Calculated properties

Ge1 S2 Se2 Sn1 (P2_1/m, monoclinic)
functional: DFT-r2SCAN
calculated bandgap energy: 0.67 eV

Ca2SCl2 (R-3m), sheet, 3 layers
functional: TASK
calculated bandgap energy: 5.25 eV

Ba2 P1(1 1 0) surface (Fd-3m, cubic), 11.6 Å film
functional: DFT-r2SCAN
calculated bandgap energy: 0.00 eV

Ba1 Br4 H2 Sr1 (Pm, monoclinic)
functional: DFT-HSE06
calculated bandgap energy: 5.83 eV

Pd1 Pt2 Sb2(10-11) surface (R-3m, rhombohedral), 10.3 Å film
functional: DFT-HSE06
calculated bandgap energy: 0.00 eV

Co3 Fe1 (I4/mmm, tetragonal)
functional: DFT-HSE06
calculated bandgap energy: 0.00 eV

Mo3 Se7 Te1 V1 (Cm, monoclinic), 2D slab, 2 layers
functional: HSE06+D3(BJ)
calculated bandgap energy: 0.00 eV

Cd1 Co2 Li4 Mg1 N4 (Pm, monoclinic)
functional: PBEsol+DMFT
remark: not the ground state
calculated bandgap energy: 1.66 eV

Hf1 Mg2 O4(1 0 0) surface (C2/m, monoclinic), 5.3 Å film
functional: mTASK
remark: doubtful: the result may have an error that comes from the set-up or the analysis
calculated bandgap energy: 6.08 eV

H2 Ra2 Te1(1 0 1) surface (I4/mmm, tetragonal), 4.2 Å film
functional: TPSS
calculated bandgap energy: 2.17 eV

Mo1 Se1 Te3 W1 (Pmn2_1, orthorhombic), 2D slab, 2 layers
functional: HSEsol
calculated bandgap energy: 1.24 eV

Ba3 Ge4 Zn2, thin film exposing the (110) face, about 8 Å thick (on the ordered crystal's own axes), with Hg for the outermost Zn
functional: DFT-HSE06
calculated bandgap energy: 0.00 eV